DFT results

DD-PBE0 on HSE06 geometries run on Si-I, palladium substitutional (Pd(Si)), q = +1, S = 1/2, approximately C_3v symmetry finished: total net spin on palladium atoms = 0.17 electrons, total net spin on silicon atoms = 0.83 electrons